First-principles data

formula & symmetry & theory & remark & result \\
\hline
Cl₃FPt₂Te₂ & P1 & GAM & - & hole mass (harmonic mean over directions) 1.308 m_e \\
AuLaMgSb₂ & P3m1 & AM05 & - & hole mass (harmonic mean over directions) 0.135 m_e \\
CsSiTe₃ & P1̄ & r2SCAN-L & doubtful & hole mass (harmonic mean over directions) 1.060 m_e \\
ZnSnF6 & Fm-3m & LAK & doubtful & hole mass (harmonic mean over directions) 1.292 m_e \\
GaInSe₃TeZn & P1 & DFT (PBEsol) & - & hole mass (harmonic mean over directions) 0.231 m_e; shear modulus (Hill average) 19.93 GPa; Young's modulus (Hill average) 50.35 GPa; Poisson's ratio (Hill average) 0.263; longitudinal speed of sound in a polycrystal 3.378 km/s; transverse speed of sound in a polycrystal 1.915 km/s \\
Ag₄Br₅Na & I4/mmm & DFT (PBEsol) & - & hole mass (harmonic mean over directions) 0.642 m_e; shear modulus (Hill average) 11.14 GPa; Young's modulus (Hill average) 30.83 GPa; elastic constant C11 57.16 GPa; elastic constant C12 41.69 GPa \\
O₈P₂SrZr & C2/m & HSE06 hybrid DFT & doubtful & hole mass (harmonic mean over directions) 4.848 m_e \\
Bi₂CaO₆Zr & R3̄ & vdW-DF-cx+U+SOC & - & hole mass (harmonic mean over directions) 1.423 m_e \\
CdNa₂O₄Pb & I4̄2m & DFT (PBEsol) & doubtful & hole mass (harmonic mean over directions) 0.908 m_e \\
HfPtSe₆Ti & P312 & r2SCAN meta-GGA & - & hole mass (harmonic mean over directions) 0.348 m_e \\
SSeTe₂W₂ & P1 & HSE06+D3(BJ) & - & hole mass (harmonic mean over directions) 0.979 m_e; shear modulus (Hill average) 45.91 GPa; Young's modulus (Hill average) 110.8 GPa; highest zone-centre vibration of the computed cell 397.0 cm⁻¹; energy of mixing from WSeTe and WSTe in the Pm structure 3.790 meV/atom; Poisson's ratio (Hill average) 0.207 \\
As₂CsRbZn₂ & P3̄m1 & DFT-LDA & - & hole mass (harmonic mean over directions) 0.077 m_e; shear modulus (Hill average) 25.37 GPa; Young's modulus (Hill average) 62.25 GPa; elastic constant C11 99.48 GPa; elastic constant C12 30.86 GPa \\